Computed values

| Compound | Space group | Method | Formation enthalpy [eV per atom] | lab value |
|---|---|---|---|---|
| orthorhombic Ba2Rh2Sn | Immm | DFT-r2SCAN | -0.4 | - |
| Mg32WPt16Sn15 | Fmm2 | DFT-r2SCAN | -0.5 | - |
| LaBi7Zn16V8O48 | P1 | DFT-r2SCAN | -2.0 | - |
| cubic PtSbTe | P2_13 | r2SCAN+rVV10 | -0.4 | - |
| monoclinic CuGa5Se8 | C2 | r2SCAN+rVV10 | -0.7 | - |
| cubic Hf4BN3 | Pm-3m | r2SCAN+rVV10 | -1.7 | - |
| tetragonal SrEuMnO4 | I4mm | DFT-r2SCAN | -2.9 | - |
| monoclinic In3AsP2 | Cc | r2SCAN+rVV10 | -0.4 | - |
| hexagonal GaV3N2 | P6_3/mmc | DFT-r2SCAN | -1.0 | - |
| chalcopyrite CuInTe2 | - | r2SCAN+rVV10 | -0.3 | formation enthalpy = -107.1 kJ/mol |
| tetragonal Sc2RhGa | P4/mmm | DFT-r2SCAN | -0.9 | - |
| Ca8Mn8AlSi7O32 | P1 | DFT-HSE06 | -2.8 | - |
| tetragonal Y8V7SiO32 | I-4 | B3LYP | -3.3 | - |
| MgIn8Ga16Al6PoO48 | C2 | HSEsol | -2.1 | - |
| orthorhombic ordered CdTe0.75S0.25 | Pmm2 | HSE06+D3 | -0.5 | - |
| Ni2SbTe2 | P63/mmc | rVV10 | -0.2 | - |